Calculated properties

When the removal of one surface atom as CF4(g) on diamond(100)-(2×1), with one H on each dimer atom, after replacing 15.8 H per nm² by F (1.01 nm² cell) is calculated with RPBE//r2SCAN+rVV10 (remark: not checked against measurements; an upper bound), the ΔE_removal at the most favorable site found, with any ligands drawn from the surface is 5.45 eV.